r²SCAN+rVV10 predicts that the (301) surface of YPt2Ge [Pnma] has a work function of 3.8 eV.
r²SCAN predicts that Mg5Zn6 [Cmmm] has a net spin moment of 0.0 Bohr magnetons per atom.
HSE gives PbGe2I6 [R-3m] a theoretical bandgap of 2.5 eV.
r²SCAN predicts that Zr4GaC2 [P63/mmc] has a theoretical bandgap of 0.0 eV.
r²SCAN+D4 gives HgGa2Se3 [P2_1/m] a bulk modulus K of 13 GPa.
r²SCAN gives the (001) surface of AgCd2AlS4 [I-42m] a surface energy σ of 0.6 J/m2.
r²SCAN+rVV10 gives RbLiHPO3 [C2] a heat of formation of -2.1 eV per atom.
r²SCAN gives BeAlSiO4(OH) [P21/c] a theoretical bandgap of 6.3 eV.
r²SCAN+U gives Sr16Cr7VSb8O48 [I4/m] a cell volume per atom of 12 Å^3/atom.
G0W0@r²SCAN (with r²SCAN's spin-orbit coupling added) predicts that CdZn4Se4S [I-4] has a theoretical min. direct gap (G0W0, incl. SOC) of 2.54 eV and a theoretical energy difference between the lowest direct and fundamental quasiparticle gaps (G₀W₀ including spin–orbit coupling) of 0.00 eV.
G0W0 with spin-orbit coupling predicts that MgHg2Se3 [Imm2] has a theoretical bandgap of 1.0 eV.
the study of doping limits (r²SCAN+rVV10, against HSE06's band edges) predicts that Ag2Al2TeS3 [C2] has an E_CBM − E_pin for n-type doping of 1.03 eV and a p-type doping limit relative to the valence band maximum of 0.16 eV.
GGA-PBEsol gives a (10-10) slab of Zr5RuSb3 [P6_3/mcm] a surface energy σ of 1.1 J/m2.
r²SCAN gives Sc3PdCu8 [R-3m] a bulk modulus K of 130 GPa.
r²SCAN gives Mo5C2 [C2/c] a heat of formation of -0.1 eV per atom.
r²SCAN+rVV10 predicts that a N interstitial in MgHg2Te3 [Cc] has a single-atom nitrogen binding energy in the host of -2.44 eV, a relaxation volume Ω_rel of an interstitial nitrogen atom of 1.5 Å³ and a change in the cell's net magnetic moment due to a single nitrogen interstitial of 1 Bohr magnetons.